Simulation summary

Al2Ga4Sb3As3 (Cm, monoclinic), (010) facet, thickness t = 6.3 Å / DFT (PBE) / VBM depth below vacuum: 4.69 eV
Ga2InP2As (Imm2, orthorhombic), (100) facet, thickness t = 6.1 Å / DFT (PBE) / calculated band gap: 0.53 eV
zinc-blende cadmium(II) selenide / DFT (PBE) / calculated largest energy gap near the Fermi level: 0.746 eV / calculated occupied-unoccupied gap: 0.746 eV; vs experiment: band gap 1.7 eV (sphalerite, 300 K, direct)
Ni2LaSi (R-3m, rhombohedral), (11-20) facet, thickness t = 4.0 Å / DFT (PBE) (remark: doubtful: it includes the strain energy of another functional's geometry) / surface energy γ: 1.43 J/m2
GaAl3As2Sb2 (Pmm2, orthorhombic) / DFT (PBEsol) / hole effective mass m_h* harmonically averaged over directions: 0.142 m_0 / shear modulus (VRH average): 33.81 GPa / Young's modulus (Voigt–Reuss–Hill average): 85.66 GPa / highest Γ-point phonon frequency of the simulation cell: 348.9 1/cm / Hill-averaged Poisson ratio: 0.267 / theoretical Vickers hardness (H_v, empirical model): 5.106 GPa
gallium monophosphide (GaP) / PBE0@PBE / calculated band gap: 2.87 eV; vs experiment: band gap 2.24 eV (300 K)
ZnHgS2 (P3m1, trigonal), (11-20) facet, thickness t = 5.9 Å / DFT (PBEsol) / surface energy γ: 0.29 J/m2
TaSiC2, film with its surfaces parallel to the (11-20) planes, ca. 10 Å thick, in the ordered crystal's own setting / r2SCAN+SOC / vacuum work function: 4.03 eV